Simulation summary

We ran r2SCAN meta-GGA on Na substituting for Zn in wurtzite ZnTe [P63mc] (1 in 18) and found that its cell length a is 4.332 angstrom, its c is 7.147 angstrom, its average bond length at the dopant site (4 nearest neighbors) is 2.884 angstrom and its lattice volume change on a per-atom basis is 1.564 %.

When Ag<sub>Mg</sub> (next to 1 Bi, 1 In and 10 Mg) in BiInMg<sub>14</sub> [P-6m2] (substitution level 1/42) is calculated with DFT (PBEsol), the substitution energy is -0.23 eV.

We ran r2SCAN meta-GGA on the (010) face of GaCuV<sub>2</sub> [P2<sub>1</sub>/m] (4.7 Å thick) and found that its WF is 4.02 eV.

We ran r2SCAN meta-GGA on Mg substituting for Cu in Ba2CuO2F [R-3m] (1 in 7) and found that its computed largest gap near E<sub>F</sub> is 1.548 eV and its computed highest occupied to lowest unoccupied eigenvalue gap is 0.472 eV.

We ran HSE06 hybrid DFT on the (10-10) face of ZnRh<sub>2</sub>Ba [R-3m] (7.7 Å thick) (remark: doubtful: it includes the strain energy of another functional's geometry) and found that its surface energy σ is 1.14 J/m^2.

We ran DFT (PBEsol) on a neutral Pd-on-Au antisite (site 2 of 5) in VPd3Au12 [P4/mmm] (32-atom cell) and found that its spin polarisation in the vicinity of the Fermi level is 25.76 %, its net μ<sub>spin</sub> per cell is 5.217 Bohr magnetons and its largest local magnetic moment (spin contribution) is 2.282 Bohr magnetons.

When HgCu<sub>2</sub>GeS<sub>2</sub>Se<sub>2</sub> [Fmm2] is calculated with DFT-LDA (remark: doubtful: the gap is so narrow that the bands may be crossed or inverted), the computed energy gap is 0.05 eV.

When the (001) surface of HfTaGe [I4/mmm] (14.6 Å film) is calculated with SOGGA, the computed energy gap is 0.00 eV.

We ran DFT (PBEsol) on a (001) film of Au5Zn2Ga2 (about 10 Å thick (on the ordered crystal's own axes), with Pt for the outermost Au) and found that its average distance from each atom to its closest neighbor is 2.544 angstrom, its geometric thickness (center to center of the outermost atoms) is 8.602 angstrom and its substituent–host nearest-neighbor distance in the film is 2.438 angstrom.

When neutral V<sub>Sc</sub> (site 3 of 3) in Sc<sub>5</sub>NO<sub>5</sub> [C2/m] (33-atom supercell, referenced to the pure elements) is calculated with SevenNet-l3i5 (machine-learned potential), the formation enthalpy is 1.60 eV.

When ordered Hf<sub>0.5</sub>Ti<sub>1.5</sub>BiP [P3m1] is calculated with DFT (PBEsol), the cell volume per atom is 18.9 Å3/atom.

When AgAuSr [P-6m2] is calculated with HSE06 hybrid DFT (remark: doubtful: it includes the strain energy of another functional's geometry), the formation energy per atom is -0.49 eV per atom.

We ran r2SCAN+rVV10 on the (110) face of Ni<sub>3</sub>Fr<sub>2</sub>Te<sub>4</sub> [Fmmm] (5.7 Å thick) and found that its surface energy σ is 0.61 J/m^2.

When neutral H<sub>i</sub> in Cd<sub>3</sub>Pb<sub>4</sub>SeTe<sub>6</sub> [P-1] (28-site supercell) is calculated with HSE06 hybrid DFT, the computed largest gap near E<sub>F</sub> is 0.520 eV and the computed highest occupied to lowest unoccupied eigenvalue gap is 0.000 eV.

We ran MS1 on Sn<sub>Ga</sub> in GaZn<sub>2</sub>AgSe<sub>4</sub> [Pm] (substitution level 1/4) and found that its net μ<sub>spin</sub> per cell is 0.986 Bohr magnetons and its largest local magnetic moment (spin contribution) is 0.184 Bohr magnetons.

When a (100)-cut slab of Ir<sub>3</sub>W (~9 Å thick ({0001} of the parent hexagonal lattice), outermost Ir replaced by Co) is calculated with DFT (PBEsol), the average distance from each atom to its closest neighbor is 2.509 angstrom, the geometric thickness (center to center of the outermost atoms) is 6.183 angstrom and the substituent–host nearest-neighbor distance in the film is 2.478 angstrom.